First-principles data

DFT-PBEsol predicts that Hf4WN4 (I4/m) (+3.6% biaxial strain in the (100) plane) has a near-Fermi-level density of states (DOS, window half-width ≈ 0.2 eV) of 0.213 states/eV per atom, an elastic strain energy of 48.80 meV/atom and an avg. in-plane stress (+ = tension) of 16.84 GPa.
r2SCAN+SOC predicts that Rh3AgCu2Al2 (Pmmm) has a near-Fermi-level density of states (DOS, window half-width ≈ 0.2 eV) of 0.349 states/eV per atom.
vdW-DF3-opt1 predicts that Sr2CaNbO6 (C2/m) has a near-Fermi-level density of states (DOS, window half-width ≈ 0.2 eV) of 1.133 states/eV per atom.
DFT-PBEsol predicts that Pd7In (I4/mmm) (-4.5% uniaxial strain along [001]) has a near-Fermi-level density of states (DOS, window half-width ≈ 0.2 eV) of 1.283 states/eV per atom and a uniaxial tensile stress (negative in compression) of -3.045 GPa.
DFT-HSE06 predicts that Nb3V2W3 (Immm) has a near-Fermi-level density of states (DOS, window half-width ≈ 0.2 eV) of 0.656 states/eV per atom.
DFT-PBEsol predicts that Mo8Cr (I4/mmm) has a near-Fermi-level density of states (DOS, window half-width ≈ 0.2 eV) of 0.629 states/eV per atom, a modulus of rigidity (Hill average) of 122.2 GPa, a Young's modulus (Voigt–Reuss–Hill average) of 319.8 GPa, a C11 of 486.8 GPa, a C12 of 171.5 GPa and a C13 of 175.8 GPa.
DFT (LDA) predicts that TiGe (P6_3/mmc) has a near-Fermi-level density of states (DOS, window half-width ≈ 0.2 eV) of 0.269 states/eV per atom and a Fermi velocity averaged over the Fermi surface of 3.368 10⁵ m/s.
DFT-r2SCAN gives Ni3Ga2Se2 (R-3m) a near-Fermi-level density of states (DOS, window half-width ≈ 0.2 eV) of 0.511 states/eV per atom.
HSE12s predicts that Ti2PSb (P6_3/mmc) (-2% uniaxial strain along [11-20]) has a near-Fermi-level density of states (DOS, window half-width ≈ 0.2 eV) of 0.276 states/eV per atom, an elastic strain energy of 3.244 meV/atom and a uniaxial tensile stress (negative in compression) of -3.031 GPa.
HSE06+D3(BJ) predicts that 2Ha-tantalum diselenide has a near-Fermi-level density of states (DOS, window half-width ≈ 0.2 eV) of 0.647 states/eV per atom.
WC predicts that LaPtGe2 (Cmcm) has a near-Fermi-level density of states (DOS, window half-width ≈ 0.2 eV) of 0.362 states/eV per atom.
DFT-PBEsol predicts that Pd5PbP (P4/mmm) has a near-Fermi-level density of states (DOS, window half-width ≈ 0.2 eV) of 0.407 states/eV per atom.
r2SCAN+SOC gives NbV2Si (Ama2) (+1% biaxial strain in the (100) plane) a near-Fermi-level density of states (DOS, window half-width ≈ 0.2 eV) of 1.368 states/eV per atom, an elastic strain energy of 3.902 meV/atom and an avg. in-plane stress (+ = tension) of 3.297 GPa.
DFT-HSE06 gives ZrNbSe4 (P2/m) a near-Fermi-level density of states (DOS, window half-width ≈ 0.2 eV) of 0.289 states/eV per atom.
optB86b-vdW gives HfMnCoPt (Pmmm) (+1% biaxial strain in the (001) plane) a near-Fermi-level density of states (DOS, window half-width ≈ 0.2 eV) of 0.670 states/eV per atom, a Fermi velocity averaged over the Fermi surface of 3.480 10⁵ m/s, a spin polarisation of the electronic states near the Fermi level of -62.31 % and a largest atomic spin magnetic moment of 3.045 μB.
WC predicts that Ba2TiNbO6 (P4/mmm) has a near-Fermi-level density of states (DOS, window half-width ≈ 0.2 eV) of 0.209 states/eV per atom.